DFT results

| crystal | space group | case | theory | net p spin on the atom (in its PAW sphere) [electrons] |
|---|---|---|---|---|
| α-Al2O3 | R-3c | Zn on Al's site, charge 0, spin 1/2, about C1 symmetry, nucleus: O with 3 Al at 1.85 to 1.94 Å and 1 Zn at 2.11 Å, 2.6 Å from the atom with the most spin | HSE06 hybrid DFT | 0.081 |
| quartz (O2Si) | P3_221 | Zr_Si-O_i pair, charge +2, spin 1, about C1 symmetry, nucleus: O with 2 Si at 1.57 to 1.65 Å, 3.31 Å from the atom with the most spin | HSE06 hybrid DFT | 0.011 |
| monoclinic HfO2 | P21/c | Cr on Hf's site, charge -1, spin 3/2, about C1 symmetry, nucleus: O with 1 Cr at 1.94 Å and 2 Hf at 2.04 to 2.05 Å, 1.94 Å from the atom with the most spin | HSE06 hybrid DFT | -0.011 |
| InGaZnO4 | P2/m | vanadium (V, which isn't a vacancy) on Ga's site, Ga and Zn ordered in rows, charge +1, spin 1/2, about Cs symmetry, nucleus: O with 1 V at 1.71 Å and 2 Zn at 2.05 Å, 1.71 Å from the atom with the most spin | HSE06 hybrid DFT | -0.049 |